DFT results

Pb2TiF8 (C2/m); DFT-r2SCAN; mean Bader charge (Pb) 1.66 e; mean Bader charge (Ti) 2.55 e; mean Bader charge (F) -0.73 e
Cu4Au4In (I4/m); DFT-r2SCAN; mean Bader charge (Cu) 0.22 e; mean Bader charge (Au) -0.42 e; mean Bader charge (In) 0.77 e
LaZrNi2 (P4/mmm); DFT-r2SCAN; mean Bader charge (La) 1.07 e; mean Bader charge (Zr) 1.44 e; mean Bader charge (Ni) -1.25 e
MgNiBi (P4/nmm); DFT-r2SCAN; mean Bader charge (Mg) 1.57 e; mean Bader charge (Ni) -0.71 e; mean Bader charge (Bi) -0.86 e
Sc4In3Sn (Pmm2); DFT-r2SCAN; mean Bader charge (Sc) 1.46 e; mean Bader charge (In) -1.41 e; mean Bader charge (Sn) -1.59 e
Bi2MnCrO6 (P1); r2SCAN+U; mean Bader charge (Bi) 1.94 e; mean Bader charge (Mn) 1.82 e; mean Bader charge (Cr) 1.87 e; mean Bader charge (O) -1.26 e
Ba2In3Al5 (P-4m2); DFT-r2SCAN; mean Bader charge (Ba) 1.20 e; mean Bader charge (In) -0.65 e; mean Bader charge (Al) -0.09 e
CaHI2 (C2/m); r2SCAN+rVV10; mean Bader charge (Ca) 1.53 e; mean Bader charge (H) -0.02 e; mean Bader charge (I) -0.75 e
Zr5Ge4 (P41212); DFT-r2SCAN; mean Bader charge (Zr) 1.30 e; mean Bader charge (Ge) -1.62 e
La2PtAuAl6 (P4mm); DFT-r2SCAN; mean Bader charge (La) 1.46 e; mean Bader charge (Pt) -3.55 e; mean Bader charge (Au) -3.05 e; mean Bader charge (Al) 0.61 e
CrRuAs2 (Pmn21); DFT-r2SCAN; mean Bader charge (Cr) 0.96 e; mean Bader charge (Ru) -0.05 e; mean Bader charge (As) -0.46 e
Tl2PuO2F4 (C2/m); r2SCAN+U; mean Bader charge (Tl) 0.90 e; mean Bader charge (Pu) 2.85 e; mean Bader charge (O) -0.82 e; mean Bader charge (F) -0.75 e